Calculated properties

Hg2C2P3N (space group P21)
functional: r2SCAN+rVV10
mean distance from N to its nearest neighbour: 1.168 Å
mean distance from P to its nearest neighbour: 1.683 Å